First-principles data

Q: What does DFT (PBEsol) give for kesterite-type copper zinc tin selenide (at 6 GPa)?
A: The computed VBM–CBM gap is 0.00 eV.
As measured, Cu2ZnSnSe4 (kesterite, I-4) at ambient pressure has a band gap of 1.0 eV (approximate value).

Task: estimate the DSH result for K2NaIrH6 (space group Fm-3m) (+1.6% biaxial strain in the (110) plane).
Answer: computed VBM–CBM gap 5.84 eV

Task: estimate the HSE06 hybrid DFT result for orthorhombic AlGa$_2$PN$_2$ (space group #44).
Answer: computed VBM–CBM gap 0.73 eV

Task: estimate the MS2 result for cubic IrHfLiSi (space group #216).
Answer: computed VBM–CBM gap 1.72 eV